Calculated properties

crystal  symmetry  system  method  work function Φ [eV]
ScHf2Zn9  -  (100) slab, about 8 Å thick (on the ordered crystal's own axes)  r²SCAN  4.13
CrMoCN  P-3m1  (11-20) face, 4.1 Å film  r²SCAN+rVV10  4.32